crystal	symmetry	system	functional	result
Ba5Mo2O10(010) slab	Cc	terminated by half a plane of Ba4O2 over O	r²SCAN+U	sphere-integrated magnetic moment of the topmost molybdenum atoms 0.41 μ_B
Na2Mn(SO4)2(11-1) slab	C2/c	terminated by half a plane of O over MnO3	r²SCAN+U	sphere-integrated magnetic moment of the topmost manganese atoms 4.13 μ_B
Sr2CaReO6	P21/c	(10-1) surface, ending in O over O	r²SCAN	sphere-integrated magnetic moment of the topmost rhenium atoms 0.22 μ_B
CoNi8(100) slab	I4/mmm	terminated by half a plane of CoNi2 over 3 Ni	r²SCAN	sphere-integrated magnetic moment of the topmost cobalt atoms 2.07 μ_B; sphere-integrated magnetic moment of the topmost nickel atoms 0.84 μ_B